{"compound": "Sn3As2S6", "space_group": "P-3", "system": "electrons", "method": "HSE06 + SOC", "Seebeck coefficient at 300 K (doping 1e+18 per cm³) [μV/K]": -627, "Seebeck coefficient at 300 K (doping 1e+19 per cm³) [μV/K]": -430, "Seebeck coefficient at 300 K (doping 1e+20 per cm³) [μV/K]": -241, "Seebeck coefficient at 300 K (doping 1e+21 per cm³) [μV/K]": -87}
{"compound": "PbCuDy", "space_group": "P6_3mc", "system": "hole carriers", "method": "r2SCAN + SOC", "remark": "The undoped crystal's own electrons and holes change the coefficient by 10 μV/K or more up to 10²⁰ per cm³ at 300 K, up to 10²⁰ at 600 K and up to 10²¹ at 900 K, and the second set's often at heavier doping and lower temperature too. Those values, of which some even have their sign reversed, hang on the overlap, and on giving electrons and holes the same relaxation time. r2SCAN can close a real gap. In the DFT code and without spin-orbit coupling, HSE06 gives these bands no gap", "Seebeck coefficient at 300 K (doping 1e+18 per cm³) [μV/K]": -15, "Seebeck coefficient at 300 K (doping 1e+19 per cm³) [μV/K]": -15, "Seebeck coefficient at 300 K (doping 1e+20 per cm³) [μV/K]": -16, "Seebeck coefficient at 300 K (doping 1e+21 per cm³) [μV/K]": 6}
{"compound": "ZnBeSi2As4", "space_group": "I-4", "system": "hole carriers", "method": "HSE06 + SOC", "Seebeck coefficient at 300 K (doping 1e+18 per cm³) [μV/K]": 457, "Seebeck coefficient at 300 K (doping 1e+19 per cm³) [μV/K]": 264, "Seebeck coefficient at 300 K (doping 1e+20 per cm³) [μV/K]": 112, "Seebeck coefficient at 300 K (doping 1e+21 per cm³) [μV/K]": 41}
{"compound": "Al5C3N", "space_group": "P63/mmc", "system": "holes", "method": "r2SCAN + SOC", "Seebeck coefficient at 300 K (doping 1e+18 per cm³) [μV/K]": 642, "Seebeck coefficient at 300 K (doping 1e+19 per cm³) [μV/K]": 444, "Seebeck coefficient at 300 K (doping 1e+20 per cm³) [μV/K]": 250, "Seebeck coefficient at 300 K (doping 1e+21 per cm³) [μV/K]": 91}